HF/β-Si$_3$N$_4$(10-10) (6.8 molecules nm⁻² adsorbed on the clean surface), simulation cell with a 1.32 nm² cross-section parallel to the surface | HSE06//r²SCAN+rVV10 (remark: a rebuilt layer, which a real surface needn't reach) | HOMO level of the slab's upper half relative to vacuum: -6.93 eV | LUMO energy of the top half of the slab with respect to the vacuum level: -1.14 eV